- Au-Al compound AuAl2 (space group Fm-3m, cubic), Na diffusing by the vacancy mechanism, on the Al sublattice, in a pair with one Al vacancy: r2SCAN (remark: not checked against measurements) Eb(solute–vacancy), with Eb > 0 for attraction 0.30 eV
- molybdenum phosphide (MoP) (space group P-6m2, hexagonal), Rh diffusing by the vacancy mechanism, on the P sublattice, in a pair with one P vacancy: PBEsol on r2SCAN geometries (remark: not checked against measurements; the host rearranges differently round the pair and the lone vacancy) Eb(solute–vacancy), with Eb > 0 for attraction 0.38 eV
- tantalum carbide (TaC) (space group Fm-3m, cubic), Ir diffusing by the vacancy mechanism, on the Ta sublattice, in a pair with one Ta vacancy: RPBE on r2SCAN geometries (remark: not checked against measurements) Eb(solute–vacancy), with Eb > 0 for attraction 0.39 eV
- hafnium boride (HfB2) (space group P6/mmm, hexagonal), K diffusing by the vacancy mechanism, on the Hf sublattice, in a pair with one Hf vacancy: optB86b-vdW on r2SCAN geometries (remark: not checked against measurements; may not be converged with the cell's size) Eb(solute–vacancy), with Eb > 0 for attraction -0.51 eV
- niobium nitride (Nb4N3) (space group I4/mmm, tetragonal), Ti diffusing by the vacancy mechanism, on the Nb sublattice, in a pair with one Nb vacancy: RPBE on r2SCAN geometries (remark: not checked against measurements) Eb(solute–vacancy), with Eb > 0 for attraction 0.00 eV
- zirconium nitride (ZrN) (space group Fm-3m, cubic), Ge diffusing by the vacancy mechanism, on the N sublattice, in a pair with one N vacancy: RPBE on r2SCAN geometries (remark: not checked against measurements) Eb(solute–vacancy), with Eb > 0 for attraction 0.13 eV
- iridium silicide (IrSi) (space group Pnma, orthorhombic), Ti diffusing by the vacancy mechanism, Ir sublattice, paired with V_Ir, lattice parameters b < a < c: RPBE on r2SCAN geometries (remark: not checked against measurements) Eb(solute–vacancy), with Eb > 0 for attraction 0.21 eV
- titanium silicide (TiSi) (space group Pnma, orthorhombic), Bi diffusing by the vacancy mechanism, Si-site substitution plus Si vacancy, b < c < a cell convention: r2SCAN (remark: not checked against measurements) Eb(solute–vacancy), with Eb > 0 for attraction 1.35 eV
- Rh-Al compound RhAl (space group Pm-3m, cubic), Fe diffusing by the vacancy mechanism, on the Al sublattice, in a pair with one Al vacancy: optB86b-vdW on r2SCAN geometries (remark: not checked against measurements) Eb(solute–vacancy), with Eb > 0 for attraction -0.05 eV
- tungsten carbide (WC) (space group P-6m2, hexagonal), Ge diffusing by the vacancy mechanism, on the W sublattice, in a pair with one W vacancy: RPBE on r2SCAN geometries (remark: not checked against measurements) Eb(solute–vacancy), with Eb > 0 for attraction 0.73 eV
- ruthenium silicide (RuSi) (space group Pm-3m, cubic), Pt diffusing by the vacancy mechanism, on the Ru sublattice, in a pair with one Ru vacancy: RPBE on r2SCAN geometries (remark: not checked against measurements; may not be converged with the cell's size) Eb(solute–vacancy), with Eb > 0 for attraction 0.36 eV
- cobalt silicide (CoSi2) (space group Fm-3m, cubic), K diffusing by the vacancy mechanism, on the Si sublattice, in a pair with one Si vacancy: PBEsol on r2SCAN geometries (remark: not checked against measurements; the host rearranges differently round the pair and the lone vacancy) Eb(solute–vacancy), with Eb > 0 for attraction 3.85 eV
- Ti2CN (space group I41/amd), Re migration by the vacancy mechanism, an ordered alloy, on Ti's site, paired with a vacancy of Ti: optB86b-vdW on r2SCAN geometries (remark: not checked against measurements) Eb(solute–vacancy), with Eb > 0 for attraction 0.50 eV
- OsAl (space group Pm-3m), Be migration by the vacancy mechanism, on Os's site, paired with a vacancy of Os: RPBE on r2SCAN geometries (remark: not checked against measurements) Eb(solute–vacancy), with Eb > 0 for attraction 0.28 eV
- WSi2 (space group I4/mmm), K migration by the vacancy mechanism, on Si's site, paired with a vacancy of Si: RPBE on r2SCAN geometries (remark: not checked against measurements; may not be converged with the cell's size) Eb(solute–vacancy), with Eb > 0 for attraction 1.12 eV
- nickel silicide (NiSi2) (space group Fm-3m, cubic), Al diffusing by the vacancy mechanism, on the Si sublattice, in a pair with one Si vacancy: RPBE on r2SCAN geometries (remark: not checked against measurements) Eb(solute–vacancy), with Eb > 0 for attraction -0.08 eV